| crystal | case | functional | CQ(⁶⁹Ga) [MHz] | Voronoi spin population of the atom [electrons] |
|---|---|---|---|---|
| alpha-GaN | Irᵢ defect, charge 0, spin 1/2, about Cs symmetry, nucleus: Ga with 4 N at 1.88 to 1.96 Å, 3.63 Å from the atom with the most spin, mean of 2 alike | r2SCAN on HSE06 geometries | -9.91 | 0.007 |